First-principles data

When Cu2Ti3 (I4/mmm, tetragonal) is calculated with EAM (force field), the bulk modulus B0 is 107 GPa. When InWZr2 (P4/mmm, tetragonal) is calculated with PET-OMat-S (machine-learned potential), the bulk modulus B0 is 115 GPa. When Al4BSb5 (R3m, rhombohedral) is calculated with PET-MAD-S 1.6 (machine-learned potential), the bulk modulus B0 is 55 GPa. We ran HISS on Ag3Ca2 (P-3m1, trigonal) and found that its bulk modulus B0 is 26 GPa.